PtAl<sub>2</sub> (No. 225), fluorite-type structure, in compression along [100], other stresses relaxed by DFT (r2SCAN) -> Young's modulus (at small strain) 100 GPa
CdTe (No. 216), in tension along [211], other stresses relaxed by DFT (r2SCAN) -> Young's modulus (at small strain) 40 GPa
NiGe (No. 62), MnP-type structure, axes b < a < c, in tension along [010], other stresses relaxed by DFT (r2SCAN) -> Young's modulus (at small strain) 115 GPa
Ru (No. 225), in compression along [110], other stresses relaxed by DFT (r2SCAN) -> Young's modulus (at small strain) 509 GPa